First-principles data

tetragonal (P42/nmc) phase of HfO₂ doped with B on 12.5% of cation sites, with 3.12% of the O sites vacant for charge compensation, cell and ions relaxed to zero stress, single Hf₂₈B₄O₆₂ SQS cell / r2SCAN+rVV10 (remark: the tetragonal cell is distorted, and is tetragonal only on average; the cell is held, and may deform if free) / average Born effective charge of B 2.87 e / average Born effective charge of Hf 5.12 e / average Born effective charge of O -2.50 e
C substituting for one Ru atom 2.3 Å beneath the stepped Ru(101̄5) surface, C shifts off the site during geometry optimization / BEEF-vdW on rescaled rev-vdW-DF2 geometries (remark: the same calculation in rev-vdW-DF2 missed its lab check on pure metals) / C-on-Ru formation energy E_form (chemical potentials: gas-phase CH₄ − 2 H₂ for C, elemental solid for Ru) 3.05 eV / E_segr from a like site at 3.9 Å depth to this site (negative if exothermic) -1.24 eV